DFT results

transition-state theory on rev-vdW-DF2//r2SCAN+rVV10 predicts that the reaction [C4H9S]* + HfCpCl3 → Cl* + [C4H9S]Hf(C5H5)Cl2 (HfCpCl3 = trichloro(cyclopentadienyl)hafnium) at a full inhibitor layer of butanethiol (bound by BuSH + OH* → C4H9S* + H2O; 3.3 per nm²) on non-crystalline HfO₂ with 6.7 surface OH groups per square nanometer (1.19 nm² supercell, gas pressure 10 Pa) (remark: not checked against measurements; from a constrained structure, not a true saddle; in the adsorbed product the ligand only bridges to the surface; one patch of a glass that a learned potential made; the constraint may raise the top; the products lie above the transition state; with estimated vibrations) has a log10 of the net rate per site in s⁻¹, ignoring competing reactions (150 °C) of -1.9, a log10 of the net rate per site in s⁻¹, ignoring competing reactions (250 °C) of -1.9 and a log10 of the net rate per site in s⁻¹, ignoring competing reactions (350 °C) of -1.9.